PBEsol + non-self-consistent spin-orbit coupling on rescaled r²SCAN geometries predicts that a freestanding 1.82-nm-thick (111)-oriented thin film of Al1 Ir1 (Pm-3m, no. 221) (thickness 21 atomic layers, two Al-terminated surfaces, T = 300 K, I ∥ [10-1]) (remark: not checked against measurements) has a ballistic Landauer conductance per width of 8.76 G₀/nm, a ballistic conductance normalised to cross-sectional area of 0.374 ×10¹⁵ S/m², a specific ballistic conductance (G/A) divided by its bulk value of 1.22 and a conductivity ratio σ/σ_bulk assuming equal, constant relaxation times of 0.982.
RPBE on rescaled r²SCAN geometries gives a freestanding 1.85-nm-thick (010)-oriented thin film of Si2 Ti1 (Fddd, no. 70) (27-atomic-layer slab, Si termination on both sides, each truncated 0.72 Å above the underlying Ti layer, current in the [100] direction at 300 K, axes chosen so that a < b < c) (remark: not checked against measurements) a ballistic Landauer conductance per width of 13.2 G₀/nm, a ballistic conductance normalised to cross-sectional area of 0.548 ×10¹⁵ S/m², a specific ballistic conductance (G/A) divided by its bulk value of 0.828 and a conductivity ratio σ/σ_bulk assuming equal, constant relaxation times of 0.590.
GGA-PBEsol predicts that a freestanding 1.13-nm-thick (111)-oriented thin film of Pt (Fm-3m, no. 225) (5-atomic-layer film with current flowing along [1-21] at 300 K) (remark: not checked against measurements) has a ballistic Landauer conductance per width of 27.4 G₀/nm, a ballistic conductance normalised to cross-sectional area of 1.88 ×10¹⁵ S/m², a specific ballistic conductance (G/A) divided by its bulk value of 0.867 and a conductivity ratio σ/σ_bulk assuming equal, constant relaxation times of 0.699.
RPBE on rescaled r²SCAN geometries gives a freestanding 0.76-nm-thick (100)-oriented thin film of Rh (Fm-3m, no. 225) (4 atomic planes, ordered array of 6.9 F adatoms per nm² on the upper surface, at 300 K, current flow in the [011] direction) (remark: not checked against measurements; functionals differ widely on its moments) a G_ball/W (ΔE_F = -0.2 eV) of 16.3 G₀/nm, a G_ball/W (ΔE_F = -0.1 eV) of 15.5 G₀/nm, a G_ball/W (ΔE_F = +0.1 eV) of 11.4 G₀/nm and a G_ball/W (ΔE_F = +0.2 eV) of 11.2 G₀/nm.
GGA-PBEsol predicts that a freestanding 0.4-nm-thick (111)-oriented thin film of Co (Fm-3m, no. 225) (2-atomic-layer film with current flowing along [1-21] at 300 K) (remark: not checked against measurements) has a ballistic Landauer conductance per width of 6.43 G₀/nm, a ballistic conductance normalised to cross-sectional area of 1.25 ×10¹⁵ S/m², a specific ballistic conductance (G/A) divided by its bulk value of 0.743, a conductivity ratio σ/σ_bulk assuming equal, constant relaxation times of 0.861 and a percentage of ballistic conductance carried by majority-spin electrons of 43 %.
PBEsol on rescaled r²SCAN geometries gives a freestanding 0.71-nm-thick (111)-oriented thin film of Al3 Sc1 (Pm-3m, no. 221) (3 atomic planes, ordered array of 3.5 N adatoms per nm² on the upper surface, at 300 K, current flow in the [10-1] direction) (remark: not checked against measurements) a G_ball/W (ΔE_F = -0.2 eV) of 3.90 G₀/nm, a G_ball/W (ΔE_F = -0.1 eV) of 3.52 G₀/nm, a G_ball/W (ΔE_F = +0.1 eV) of 3.01 G₀/nm and a G_ball/W (ΔE_F = +0.2 eV) of 3.55 G₀/nm.
PBEsol + non-self-consistent spin-orbit coupling on rescaled r²SCAN geometries gives a freestanding 0.84-nm-thick (100)-oriented thin film of Pt1 Si1 (Pnma, no. 62) (12 atomic layers thick, terminated on each side by Si 0.96 Å above the next Pt plane before relaxation, current in the [001] direction at 300 K) (remark: not checked against measurements) a G_ball/W (ΔE_F = -0.2 eV) of 3.41 G₀/nm, a G_ball/W (ΔE_F = -0.1 eV) of 3.69 G₀/nm, a G_ball/W (ΔE_F = +0.1 eV) of 3.77 G₀/nm and a G_ball/W (ΔE_F = +0.2 eV) of 4.14 G₀/nm.
PBEsol on rescaled r²SCAN geometries gives a freestanding 1.12-nm-thick (110)-oriented thin film of Mo (Im-3m, no. 229) (5 atomic planes, ordered array of 7.1 F adatoms per nm² on the upper surface, at 300 K, current flow in the [001] direction) (remark: not checked against measurements) a ballistic Landauer conductance per width of 16.0 G₀/nm, a ballistic conductance normalised to cross-sectional area of 1.12 ×10¹⁵ S/m², a specific ballistic conductance (G/A) divided by its bulk value of 0.853, a conductivity ratio σ/σ_bulk assuming equal, constant relaxation times of 0.643 and a ballistic conductance ratio G/G_clean (same crystallographic direction) of 0.780.
RPBE on rescaled r²SCAN geometries gives a freestanding 1.47-nm-thick (110)-oriented thin film of Al1 Rh1 (Pm-3m, no. 221) (7-atomic-layer film with current flowing along [001] at 300 K) (remark: not checked against measurements) a G_ball/W (ΔE_F = -0.2 eV) of 10.1 G₀/nm, a G_ball/W (ΔE_F = -0.1 eV) of 10.9 G₀/nm, a G_ball/W (ΔE_F = +0.1 eV) of 11.0 G₀/nm and a G_ball/W (ΔE_F = +0.2 eV) of 10.9 G₀/nm.
PBEsol on rescaled r²SCAN geometries gives a freestanding 2.97-nm-thick (111)-oriented thin film of Nb (Im-3m, no. 229) (31-atomic-layer film with current flowing along [1-21] at 300 K) (remark: not checked against measurements; a slightly lower magnetic state may exist) a ballistic Landauer conductance per width of 28.3 G₀/nm, a ballistic conductance normalised to cross-sectional area of 0.746 ×10¹⁵ S/m², a specific ballistic conductance (G/A) divided by its bulk value of 0.388 and a conductivity ratio σ/σ_bulk assuming equal, constant relaxation times of 0.184.
PBEsol on rescaled r²SCAN geometries predicts that a freestanding 3.05-nm-thick (110)-oriented thin film of Ni1 Si2 (Fm-3m, no. 225) (16-atomic-layer film with current flowing along [001] at 300 K) (remark: not checked against measurements) has a G_ball/W (ΔE_F = -0.2 eV) of 17.8 G₀/nm, a G_ball/W (ΔE_F = -0.1 eV) of 18.5 G₀/nm, a G_ball/W (ΔE_F = +0.1 eV) of 21.1 G₀/nm and a G_ball/W (ΔE_F = +0.2 eV) of 23.4 G₀/nm.
r²SCAN predicts that a freestanding 0.23-nm-thick (112)-oriented thin film of Al3 Ti1 (I4/mmm, no. 139) (D022 structure, 1 atomic layer, 300 K, current along [1-10]) (remark: not checked against measurements; magnetic here, unlike the bulk, perhaps spuriously) has a G_ball/W (ΔE_F = -0.2 eV) of 2.22 G₀/nm, a G_ball/W (ΔE_F = -0.1 eV) of 2.41 G₀/nm, a G_ball/W (ΔE_F = +0.1 eV) of 2.60 G₀/nm and a G_ball/W (ΔE_F = +0.2 eV) of 2.61 G₀/nm.
PBEsol on rescaled r²SCAN geometries predicts that a free-standing 0.46 nm thick (100) film of ZrN (Fm-3m) (2 atomic layers, 300 K, current along [011]) (remark: not checked against measurements) has a G_ball/W (ΔE_F = -0.2 eV) of 6.81 G₀/nm, a G_ball/W (ΔE_F = -0.1 eV) of 7.43 G₀/nm, a G_ball/W (ΔE_F = +0.1 eV) of 8.25 G₀/nm and a G_ball/W (ΔE_F = +0.2 eV) of 8.67 G₀/nm.
r²SCAN predicts that a free-standing 3.1 nm thick (111) film of Au (Fm-3m) (13 atomic layers, 300 K, current along [10-1]) (remark: not checked against measurements) has a G_ball/W (ΔE_F = -0.2 eV) of 35.0 G₀/nm, a G_ball/W (ΔE_F = -0.1 eV) of 35.3 G₀/nm, a G_ball/W (ΔE_F = +0.1 eV) of 36.2 G₀/nm and a G_ball/W (ΔE_F = +0.2 eV) of 36.6 G₀/nm.
PBEsol on rescaled r²SCAN geometries gives a freestanding 1.23-nm-thick (111)-oriented thin film of Co1 Si2 (Fm-3m, no. 225) (12-atomic-layer slab, both surfaces Si-terminated, unrelaxed spacing of 0.77 Å to the subsurface Co layer, ordered Cl adlayer (8.2 atoms/nm²) on the top surface, T = 300 K, transport along [1-21]) (remark: not checked against measurements) a ballistic Landauer conductance per width of 11.0 G₀/nm, a ballistic conductance normalised to cross-sectional area of 0.693 ×10¹⁵ S/m², a specific ballistic conductance (G/A) divided by its bulk value of 0.846, a conductivity ratio σ/σ_bulk assuming equal, constant relaxation times of 0.661 and a ballistic conductance ratio G/G_clean (same crystallographic direction) of 0.811.
r²SCAN gives a freestanding 1.85-nm-thick (0001)-oriented thin film of C1 W1 (P-6m2, no. 187) (thickness 13 atomic layers, two W-terminated surfaces, T = 300 K, I ∥ [11-20]) (remark: not checked against measurements) a G_ball/W (ΔE_F = -0.2 eV) of 9.43 G₀/nm, a G_ball/W (ΔE_F = -0.1 eV) of 8.42 G₀/nm, a G_ball/W (ΔE_F = +0.1 eV) of 7.26 G₀/nm and a G_ball/W (ΔE_F = +0.2 eV) of 6.58 G₀/nm.